SnZn$_2$Te$_2$Se$_2$ in #3
functional: PBEsol+U
energy relative to the composition-weighted average of Zn$_2$SnSe$_4$ and Zn$_2$SnTe$_4$ in their P-42m forms: 15.03 meV atom⁻¹